First-principles data

Calculations on Al4ZnNi [No. 123] (spin-orbit: if heavy) with r2SCAN yield a phonon contribution to the resistivity at T = 300 K along the best-conducting axis of 6.71 μΩ-cm, a ratio of the resistivity along the least conductive direction to that along the most conductive of 1.55, a ρ_ph(77 K) from Ziman's formula (r2SCAN, with any SOC correction) of 1.01 μΩ-cm, a relative increase in electron-phonon resistivity with temperature at 300 K in r²SCAN (spin-orbit correction included, if any) of 0.380 % per K, a Drude relaxation time at 300 K (r2SCAN, with any spin-orbit correction) of 10.8 fs and an unscreened free-carrier plasma energy (r2SCAN meta-GGA, any SOC correction included) of 7.73 eV. Calculations on AlTi2C MAX phase [No. 194] with PBEsol yield a phonon contribution to the resistivity at T = 300 K along the best-conducting axis of 8.47 μΩ-cm, a ratio of the resistivity along the least conductive direction to that along the most conductive of 4.04, a ρ_ph(77 K) from Ziman's resistivity formula of 0.68 μΩ-cm, a phonon-limited temperature coefficient of resistivity α (300 K) of 0.448 % per K, a Drude relaxation time at 300 K of 29.8 fs and a DFT-PBEsol intraband plasma frequency of 3.81 eV. With r2SCAN, we obtain for AlDyB4 [No. 191] a phonon contribution to the resistivity at T = 300 K along the best-conducting axis of 10.54 μΩ-cm. With r2SCAN, we obtain for TaDyB4 [No. 191] a phonon contribution to the resistivity at T = 300 K along the best-conducting axis of 6.70 μΩ-cm, a ratio of the resistivity along the least conductive direction to that along the most conductive of 1.89, a r2SCAN electron-phonon resistivity at 77 K in the Ziman approximation of 0.70 μΩ-cm, a r2SCAN phonon-limited TCR at 300 K of 0.493 % per K, a r2SCAN Drude scattering time τ at 300 K of 28.2 fs and an unscreened plasma frequency ω_p from the r²SCAN functional of 4.67 eV. Calculations on BiSn5Rh6 [No. 174] with r2SCAN yield a phonon contribution to the resistivity at T = 300 K along the best-conducting axis of 4.56 μΩ-cm, a ratio of the resistivity along the least conductive direction to that along the most conductive of 12.72, a r2SCAN electron-phonon resistivity at 77 K in the Ziman approximation of 2.22 μΩ-cm, a r2SCAN phonon-limited TCR at 300 K of 0.351 % per K, a r2SCAN Drude scattering time τ at 300 K of 19.1 fs and an unscreened plasma frequency ω_p from the r²SCAN functional of 4.65 eV. Calculations on Ni2La2Te [No. 166] with r2SCAN yield a phonon contribution to the resistivity at T = 300 K along the best-conducting axis of 79.30 μΩ-cm, a ratio of the resistivity along the least conductive direction to that along the most conductive of 1.06, a r2SCAN electron-phonon resistivity at 77 K in the Ziman approximation of 16.80 μΩ-cm, a r2SCAN phonon-limited TCR at 300 K of 0.346 % per K, a r2SCAN Drude scattering time τ at 300 K of 8.6 fs and an unscreened plasma frequency ω_p from the r²SCAN functional of 2.63 eV. With PBEsol, we obtain for TlHgEr [No. 186] a phonon contribution to the resistivity at T = 300 K along the best-conducting axis of 27.80 μΩ-cm, a ratio of the resistivity along the least conductive direction to that along the most conductive of 3.08, a ρ_ph(77 K) from Ziman's resistivity formula of 8.20 μΩ-cm, a phonon-limited temperature coefficient of resistivity α (300 K) of 0.339 % per K, a Drude relaxation time at 300 K of 23.5 fs and a DFT-PBEsol intraband plasma frequency of 2.41 eV. Calculations on Ni9Fe [No. 83] with PBEsol yield a phonon contribution to the resistivity at T = 300 K along the best-conducting axis of 1.99 μΩ-cm, an average phonon-limited current spin polarization of 92 %, an absolute value of the average spin polarisation of the phonon-limited current of 92 % and a phonon-limited current spin polarization P, maximized over direction of 93 %.